DFT results

r2SCAN gives a neutral Sn-site vacancy in SrAu2Sn2 [P4/nmm, #129] (site 2b at 0.75 0.25 0.5, Sn-rich) a defect formation energy of 0.62 eV.
r²SCAN with HSE06 band edges predicts that a Ga self-interstitial in wurtzite gallium nitride [P6_3mc, #186] (remark: further charges may be stable) has a zero phonon line (hole capture at charge +2) of 1.86 eV, a relaxation energy (hole capture at charge +2) of 0.63 eV, a mean phonon energy (hole capture at charge +2) of 71 meV, a lower bound on the Huang Rhys factor (hole capture at charge +2) of 8.9, a classical barrier to nonradiative capture (hole capture at charge +2) of 0.60 eV and an emission peak if radiative (hole capture at charge +2) of 1.23 eV.
r2SCAN predicts that a GdFeO3-type bismuth manganite(001) slab (outermost layer 2 O, subsurface O) has an outer atoms move out from slab middle (O) of -0.21 Å.
r2SCAN gives a neutral Pt-site vacancy in ErPt2Si2 [P4/nmm, #129] (site 2a at 0.75 0.25 0, Pt-rich) a unrelaxed formation energy of 1.98 eV and a change of net moment without 4f moments of 0.0 μB.
r²SCAN with HSE06 band edges predicts that an In-site vacancy in Ag2InAlO4 [P-3m1, #164] (remark: further charges may be stable) has a zero phonon line (electron capture at charge -2) of 0.82 eV.
r2SCAN predicts that Ni2GaO4 [Fd-3m, #227] has a nearest neighbours (Ga–O) of 1.87 Å and a nearest neighbours (Ni–O) of 1.99 Å.
HSE06 gives migration of the Cr interstitial in orthorhombic disilicon dinitride oxide (+2 charge state, unpaired electrons: 4) a migration barrier (along [0 0 1]) of 0.28 eV.
DD-RSH-CAM predicts that a Ge-for-P substitution in NaP15 [P-1, #2] (site 2i at 0.34 0.69 0.93) has a transition level above valence band (+1/0) of 0.53 eV, a transition level below conduction band (+1/0) of 1.66 eV, a transition level above valence band (0/-1) of 0.92 eV and a transition level below conduction band (0/-1) of 1.27 eV.
r2SCAN predicts that a Sm3MnAlS7(11-20) slab [P6_3, #173] (outermost layer a half layer of S, subsurface S (out of SmS2), Sm, SmS (out of SmS2), a half layer of S and Sm) has a surface energy of 0.85 J/m2.
r2SCAN gives a MnAlSi(110) slab [I4mm, #107] (outermost layer MnAlSi, subsurface MnAlSi) a surface energy of 2.15 J/m2.
r2SCAN predicts that a L21 GdAg2In(100) slab (outermost layer a half layer of Ag, subsurface GdIn) has a moment within spheres of topmost atoms (Gd) of 7.14 μB.
DD-RSH-CAM predicts that a Sn-for-Ga substitution in hexagonal gallium(III) sulfide [P6_1, #169] (site 6a at 0.01 0.33 0) (remark: further charges may be stable) has a transition level above valence band (+1/-1) of 2.20 eV and a transition level below conduction band (+1/-1) of 1.31 eV.